cubic Cu₃AsS₄ (space group P4̄3m), Ta-for-As substitution (TaAs), site fraction 1/4 by r²SCAN → lattice constant a 5.267 Å, mean distance from the doped site to its 4 nearest neighbours 2.306 Å, change in volume per atom 0.621 %
HfNi12Al3 (space group P4/mmm), Ag substituting for Ni (site 3 of 5), 4.17% Ag by PBEsol → lattice constant a 3.612 Å, lattice constant c 14.09 Å, mean distance from the doped site to its 12 nearest neighbours 2.564 Å, change in volume per atom 1.822 %
In3Al2P5 (space group Cm) by HSE06 → lattice constant a 13.42 Å, lattice constant b 4.045 Å, lattice constant c 9.913 Å, density 3.921 g/cm³, mean distance to the nearest neighbour 2.421 Å, β of the conventional cell 119.5 °
triclinic ZrSiP₂ (space group P1), Te-for-P substitution (TeP) (next to 1 Si), site fraction 1/14 by r²SCAN → lattice constant a 3.657 Å, lattice constant b 3.748 Å, lattice constant c 5.428 Å, mean distance from the doped site to its nearest neighbour 2.485 Å, change in volume per atom 3.022 %
rhombohedral Al₄Hf₂NbC₆ (space group R3̄m) by r²SCAN → lattice constant a 3.289 Å, lattice constant c 48.58 Å
orthorhombic Mg₃S₂Se (space group Immm), P-for-S substitution (PS), site fraction 1/18 by r²SCAN → lattice constant a 3.748 Å, lattice constant b 5.312 Å, lattice constant c 11.23 Å, mean distance from the doped site to its 6 nearest neighbours 2.651 Å, change in volume per atom 0.396 %
rhombohedral Sr₃Bi₂S₄Te₂ (space group R3̄m), Ba-for-Sr substitution (BaSr) (site 2 of 2), site fraction 1/9 by r²SCAN+D3(BJ) → lattice constant a 4.276 Å, lattice constant c 61.98 Å, mean distance from the doped site to its 6 nearest neighbours 3.105 Å, change in volume per atom 1.063 %
orthorhombic La₂TiIr₃Si₄ (space group C222) by r²SCAN → lattice constant a 5.914 Å, lattice constant b 5.928 Å, lattice constant c 10.38 Å
monoclinic Cd₆ZnSe₃Te₄ (space group Cm), Sb-for-Te substitution (SbTe) (site 3 of 4), x_Sb = 25% by r²SCAN → lattice constant a 14.86 Å, lattice constant b 4.367 Å, lattice constant c 13.56 Å, mean distance from the doped site to its 4 nearest neighbours 2.766 Å, change in volume per atom -0.458 %
tetragonal HfTi₅Nb₂N₈ (space group I4/mmm), Fe-for-Ti substitution (FeTi) (site 1 of 2), x_Fe = 10% by PBEsol → lattice constant a 6.073 Å, lattice constant c 8.589 Å, mean distance from the doped site to its 6 nearest neighbours 2.176 Å, change in volume per atom -0.086 %
tetragonal K₅PdO₂Br (space group P4/mmm), Cs-for-K substitution (CsK) (10-fold site), site fraction 1/20 by r²SCAN → lattice constant a 5.254 Å, lattice constant c 9.293 Å, mean distance from the doped site to its 2 nearest neighbours 2.712 Å, change in volume per atom 1.855 %
trigonal Cd₂Zn₂SeTe₃ (space group P3m1), Bi-for-Te substitution (BiTe) (site 2 of 3), site fraction 1/12 by r²SCAN → lattice constant a 4.367 Å, lattice constant c 14.69 Å, mean distance from the doped site to its 4 nearest neighbours 2.782 Å, change in volume per atom 0.086 %
tetragonal Be₂SnGeAs₄ (space group I4̄), Ga-for-Ge substitution (GaGe), site fraction 1/4 by r²SCAN → lattice constant a 5.494 Å, lattice constant c 11.12 Å, mean distance from the doped site to its 4 nearest neighbours 2.453 Å, change in volume per atom -0.202 %
awaruite (Ni₃Fe), Ga-for-Fe substitution (GaFe), site fraction 1/8 by r²SCAN → lattice constant a 3.516 Å, mean distance from the doped site to its 12 nearest neighbours 2.508 Å, change in volume per atom 0.217 %
monoclinic MgZnGe₃O₈ (space group Cm), Sb-for-Ge substitution (SbGe) (site 1 of 2), x_Sb = 16.7% by r²SCAN → lattice constant a 10.01 Å, lattice constant b 5.725 Å, lattice constant c 5.073 Å, mean distance from the doped site to its 6 nearest neighbours 2.087 Å, change in volume per atom 4.968 %
orthorhombic TiTaCo₅Pt (space group Pmm2) by r²SCAN → lattice constant a 3.606 Å, lattice constant b 3.658 Å, lattice constant c 7.311 Å